| formula | case | theory | remark | initial-state ΔBE(O 1s) vs. the O mean in the defect-free film [eV] | O 1s binding energy shift in the initial-state approximation, relative to the same atom without the defect [eV] |
|---|---|---|---|---|---|
| amorphous mixed oxide of indium, gallium and zinc in the atomic proportions 2:3:1 | O atom (bonded to 2 In and 1 Ga; 3.06 Å from the defect) at an O vacancy holding one H (charge -1; as H on metal; the missing O was bonded to 2 In and 1 Ga; nearest metals Ga at 1.8 Å, In at 2.2 Å, In at 2.2 Å, Ga at 3.4 Å and In at 3.5 Å) | r²SCAN | not checked against measurements; a learned potential made the glass; it may ionize in a larger cell; metals trap two of the electrons, and in HSE06 such forms are almost never as stable as charge +1; includes a lasting rearrangement of the glass; without the cell's charged background, about 0.2 eV higher per unit of positive charge; with the core hole its sign may differ | -0.22 | 0.04 |
| underdense amorphous InGaZnO<sub>4</sub> of density 4.75 g/cm³ | O atom (bonded to 2 In, 1 Ga and 1 Zn; 2.84 Å from the defect) at an O vacancy (charge 0; the missing O was bonded to 2 Ga and 1 Zn; nearest metals Ga at 2.1 Å, Ga at 2.4 Å, Zn at 2.6 Å, In at 3.6 Å and In at 3.6 Å) | r²SCAN | not checked against measurements; a learned potential made the glass; with the core hole its sign may differ | 0.27 | 0.09 |
| amorphous In-Ga oxide (In:Ga = 1:1) | O atom (bonded to 3 In and 1 Ga; 3.58 Å from the defect) at an O vacancy (charge 0; the missing O was bonded to 4 In; nearest metals In at 1.7 Å, In at 2.1 Å, In at 2.5 Å, In at 2.6 Å and Ga at 3.8 Å) | r²SCAN | not checked against measurements; a learned potential made the glass; includes a lasting rearrangement of the glass; with the core hole its sign may differ | 0.16 | 0.05 |
| amorphous mixed oxide of indium, gallium and zinc in the atomic proportions 1:2:1 | O atom (bonded to 3 In and 1 Ga; 3.90 Å from the defect) at interstitial H (charge -1; as a hydroxyl; nearest metals In at 2.5 Å, In at 2.6 Å, In at 2.6 Å, Ga at 2.9 Å and In at 3.0 Å) | r²SCAN | not checked against measurements; a learned potential made the glass; it may ionize in a larger cell; metals trap two of the electrons, and in HSE06 such forms are almost never as stable as charge +1; includes a lasting rearrangement of the glass; without the cell's charged background, about 0.2 eV higher per unit of positive charge; with the core hole its sign may differ | 0.75 | -0.01 |
| amorphous mixed oxide of indium, gallium and zinc in the atomic proportions 3:1:2 | O atom (bonded to 2 In and 2 Zn; 2.90 Å from the defect) at interstitial H (charge -1; as a hydroxyl; nearest metals Zn at 2.3 Å, Zn at 2.5 Å, In at 2.6 Å, In at 2.6 Å and In at 2.9 Å) | r²SCAN | not checked against measurements; a learned potential made the glass; it may ionize in a larger cell; metals trap two of the electrons, and in HSE06 such forms are almost never as stable as charge +1; without the cell's charged background, about 0.2 eV higher per unit of positive charge; with the core hole its sign may differ | -0.17 | 0.05 |
| amorphous mixed oxide of indium, gallium and zinc in the atomic proportions 1:3:2 | O atom (bonded to 1 In and 2 Ga; 3.11 Å from the defect) at an O vacancy (charge 0; the missing O was bonded to 2 In and 1 Ga; nearest metals Ga at 1.6 Å, In at 1.7 Å, In at 2.2 Å, Zn at 2.7 Å and Ga at 2.7 Å) | r²SCAN | not checked against measurements; a learned potential made the glass; with the core hole its sign may differ | 0.23 | 0.08 |
| amorphous mixed oxide of indium, gallium and zinc in the atomic proportions 5:1:3 | O atom (of a hydroxyl; neighbours In at 2.25 Å (which has 6 O), In at 2.33 Å (5 O), In at 2.42 Å (6 O); H at 0.988 Å; 0.99 Å from the defect) at interstitial H (charge -1; as a hydroxyl; nearest metals Zn at 2.6 Å, In at 2.8 Å, In at 2.9 Å, In at 3.1 Å and In at 3.1 Å) | r²SCAN | not checked against measurements; a learned potential made the glass; metals trap two of the electrons, and in HSE06 such forms are almost never as stable as charge +1; includes a lasting rearrangement of the glass; without the cell's charged background, about 0.2 eV higher per unit of positive charge; with the core hole its sign may differ | -0.02 | -0.15 |
| amorphous Ga-Zn-O with Ga:Zn = 1:2 | O atom (bonded to 1 Ga and 2 Zn; to 2 Ga and 2 Zn without the defect; 2.99 Å from the defect) at interstitial H (charge -1; as H on metal; nearest metals Zn at 1.6 Å, Zn at 1.6 Å, Zn at 2.6 Å, Zn at 2.8 Å and Zn at 3.5 Å) | r²SCAN | not checked against measurements; a learned potential made the glass; usually not the lowest form at this charge; includes a lasting rearrangement of the glass; without the cell's charged background, about 0.2 eV higher per unit of positive charge; with the core hole its sign may differ | -0.24 | -0.44 |
| amorphous mixed oxide of indium, gallium and zinc in the atomic proportions 1:1:2 | O atom (bonded to 1 Ga and 2 Zn; 3.70 Å from the defect) at an O vacancy (charge 0; the missing O was bonded to 1 In, 1 Ga and 2 Zn; nearest metals In at 1.5 Å, Zn at 2.2 Å, Zn at 2.3 Å, Ga at 2.7 Å and Zn at 3.5 Å) | r²SCAN | not checked against measurements; a learned potential made the glass; with the core hole its sign may differ | 0.29 | 0.37 |
| amorphous mixed oxide of indium, gallium and zinc in the atomic proportions 5:1:6 | O atom (bonded to 3 In and 1 Ga; to 2 In and 1 Ga without the defect; 3.30 Å from the defect) at interstitial H (charge -1; as a hydroxyl; nearest metals In at 2.6 Å, In at 2.7 Å, In at 2.7 Å, Zn at 2.8 Å and Ga at 2.9 Å) | r²SCAN | not checked against measurements; a learned potential made the glass; metals trap two of the electrons, and in HSE06 such forms are almost never as stable as charge +1; includes a lasting rearrangement of the glass; without the cell's charged background, about 0.2 eV higher per unit of positive charge; with the core hole its sign may differ | 0.46 | 0.27 |
| amorphous mixed oxide of indium, gallium and zinc in the atomic proportions 1:3:6 | O atom (bonded to 1 In, 1 Ga and 1 Zn; 3.11 Å from the defect) at an O vacancy holding one H (charge -1; as H on metal; the missing O was bonded to 1 In and 2 Zn; nearest metals Zn at 1.8 Å, In at 2.1 Å, Zn at 2.8 Å, Zn at 2.8 Å and Zn at 3.0 Å) | r²SCAN | not checked against measurements; a learned potential made the glass; it may ionize in a larger cell; metals trap two of the electrons, and in HSE06 such forms are almost never as stable as charge +1; without the cell's charged background, about 0.2 eV higher per unit of positive charge; with the core hole its sign may differ | -0.18 | -0.09 |
| amorphous In-Ga-O with In:Ga = 1:5 | O atom (bonded to 3 Ga; 2.44 Å from the defect) at an O vacancy holding one H (charge +1; as H on metal; the missing O was bonded to 3 Ga; nearest metals Ga at 2.0 Å, Ga at 2.2 Å, Ga at 2.7 Å, Ga at 3.0 Å and Ga at 3.3 Å) | r²SCAN | not checked against measurements; a learned potential made the glass; includes a lasting rearrangement of the glass; without the cell's charged background, about 0.2 eV higher per unit of positive charge; with the core hole its sign may differ | 0.32 | 0.13 |
| amorphous In-Ga oxide (In:Ga = 3:1) | O atom (bonded to 2 In and 1 Ga; to 2 In and 2 Ga without the defect; 2.46 Å from the defect) at an O vacancy holding one H (charge +1; as H on metal; the missing O was bonded to 3 In and 1 Ga; nearest metals Ga at 1.8 Å, In at 2.3 Å, In at 2.4 Å, In at 2.8 Å and In at 3.7 Å) | r²SCAN | not checked against measurements; a learned potential made the glass; without the cell's charged background, about 0.2 eV higher per unit of positive charge; with the core hole its sign may differ | 0.14 | 0.08 |
| amorphous In-Ga-Zn oxide (In:Ga:Zn = 2:1:2) | O atom (bonded to 2 Ga and 2 Zn; 2.83 Å from the defect) at an O vacancy holding two H (charge +2; as one H on metal and a hydroxyl; the missing O was bonded to 3 In and 1 Ga; nearest metals Ga at 1.8 Å, In at 2.3 Å, In at 2.5 Å, In at 2.5 Å and Ga at 3.6 Å) | r²SCAN | not checked against measurements; a learned potential made the glass; without the cell's charged background, about 0.2 eV higher per unit of positive charge; with the core hole its sign may differ | 0.42 | -0.02 |
| amorphous In-Zn-O with In:Zn = 1:5 | O atom (bonded to 1 In and 3 Zn; 2.86 Å from the defect) at an O vacancy holding one H (charge +1; as H on metal; the missing O was bonded to 4 Zn; nearest metals Zn at 1.8 Å, Zn at 1.8 Å, Zn at 2.4 Å, Zn at 2.9 Å and Zn at 3.1 Å) | r²SCAN | not checked against measurements; a learned potential made the glass; without the cell's charged background, about 0.2 eV higher per unit of positive charge; with the core hole its sign may differ | 0.28 | -0.37 |
| amorphous In-Ga-Zn oxide (In:Ga:Zn = 3:1:1) | O atom (bonded to 3 In; 2.06 Å from the defect) at an O vacancy holding two H (charge +2; as one H on metal and a hydroxyl; the missing O was bonded to 1 In and 3 Zn; nearest metals In at 2.0 Å, Zn at 2.1 Å, Zn at 2.3 Å, Zn at 2.8 Å and Zn at 3.1 Å) | r²SCAN | not checked against measurements; a learned potential made the glass; without the cell's charged background, about 0.2 eV higher per unit of positive charge; with the core hole its sign may differ | -0.18 | 0.24 |
| amorphous Ga-Zn-O with Ga:Zn = 1:5 | O atom (bonded to 3 Zn; 3.59 Å from the defect) at interstitial H (charge -1; as a hydroxyl; nearest metals Zn at 2.4 Å, Zn at 2.4 Å, Zn at 2.6 Å, Zn at 2.6 Å and Zn at 3.3 Å) | r²SCAN | not checked against measurements; a learned potential made the glass; it may ionize in a larger cell; metals trap two of the electrons, and in HSE06 such forms are almost never as stable as charge +1; includes a lasting rearrangement of the glass; without the cell's charged background, about 0.2 eV higher per unit of positive charge; with the core hole its sign may differ | -0.86 | -0.15 |
| amorphous In-Zn-O with In:Zn = 1:2 | O atom (bonded to 1 In and 3 Zn; 3.29 Å from the defect) at interstitial H (charge -1; as a hydroxyl; nearest metals Zn at 2.5 Å, Zn at 2.5 Å, In at 2.5 Å, Zn at 2.6 Å and Zn at 2.8 Å) | r²SCAN | not checked against measurements; a learned potential made the glass; metals trap two of the electrons, and in HSE06 such forms are almost never as stable as charge +1; without the cell's charged background, about 0.2 eV higher per unit of positive charge; with the core hole its sign may differ | 0.26 | 0.13 |
| amorphous In-Ga-O with In:Ga = 1:2 | O atom (bonded to 3 Ga; 3.08 Å from the defect) at an O vacancy (charge +2; the missing O was bonded to 1 In and 2 Ga; nearest metals Ga at 1.7 Å, Ga at 1.9 Å, In at 2.2 Å, In at 3.2 Å and Ga at 3.5 Å) | r²SCAN | not checked against measurements; a learned potential made the glass; without the cell's charged background, about 0.2 eV higher per unit of positive charge; with the core hole its sign may differ | 1.01 | 0.38 |
| amorphous mixed oxide of indium, gallium and zinc in the atomic proportions 2:2:1 | O atom (bonded to 1 In, 2 Ga and 1 Zn; 2.32 Å from the defect) at interstitial H (charge -1; as H on metal; nearest metals Ga at 1.6 Å, In at 1.9 Å, Ga at 2.7 Å, Zn at 3.1 Å and Ga at 3.2 Å) | r²SCAN | not checked against measurements; a learned potential made the glass; usually not the lowest form at this charge; without the cell's charged background, about 0.2 eV higher per unit of positive charge; with the core hole its sign may differ | -0.15 | -0.36 |
| amorphous In-Ga-Zn oxide (In:Ga:Zn = 4:2:3) | O atom (bonded to 2 In and 1 Zn; 2.82 Å from the defect) at an O vacancy holding one H (charge +1; as H on metal; the missing O was bonded to 2 In and 2 Zn; nearest metals Zn at 1.8 Å, Zn at 1.9 Å, In at 2.0 Å, In at 2.6 Å and In at 3.7 Å) | r²SCAN | not checked against measurements; a learned potential made the glass; without the cell's charged background, about 0.2 eV higher per unit of positive charge; with the core hole its sign may differ | -0.25 | 0.19 |
| amorphous Ga<sub>2</sub>O<sub>3</sub> | O atom (bonded to 3 Ga; 3.70 Å from the defect) at an O vacancy (charge +2; the missing O was bonded to 3 Ga; nearest metals Ga at 2.0 Å, Ga at 2.1 Å, Ga at 2.7 Å, Ga at 3.0 Å and Ga at 3.0 Å) | r²SCAN | not checked against measurements; a learned potential made the glass; without the cell's charged background, about 0.2 eV higher per unit of positive charge; with the core hole its sign may differ | 0.39 | 0.16 |
| amorphous In-Zn-O with In:Zn = 1:3 | O atom (of a hydroxyl; neighbours Zn at 1.97 Å (which has 4 O), Zn at 2.17 Å (5 O), Zn at 2.37 Å (5 O); H at 0.985 Å; 0.98 Å from the defect) at interstitial H (charge -1; as a hydroxyl; nearest metals Zn at 2.3 Å, Zn at 2.4 Å, Zn at 2.5 Å, Zn at 2.7 Å and Zn at 2.9 Å) | r²SCAN | not checked against measurements; a learned potential made the glass; it may ionize in a larger cell; metals trap two of the electrons, and in HSE06 such forms are almost never as stable as charge +1; includes a lasting rearrangement of the glass; without the cell's charged background, about 0.2 eV higher per unit of positive charge; with the core hole its sign may differ | -0.35 | -0.13 |
| amorphous In-Ga-Zn oxide (In:Ga:Zn = 2:1:3) | O atom (bonded to 2 In and 1 Zn; 3.01 Å from the defect) at an O vacancy holding one H (charge +1; as H on metal; the missing O was bonded to 2 In and 1 Zn; nearest metals Zn at 1.8 Å, In at 2.0 Å, In at 2.3 Å, In at 3.3 Å and Zn at 3.5 Å) | r²SCAN | not checked against measurements; a learned potential made the glass; without the cell's charged background, about 0.2 eV higher per unit of positive charge; with the core hole its sign may differ | -0.93 | 0.23 |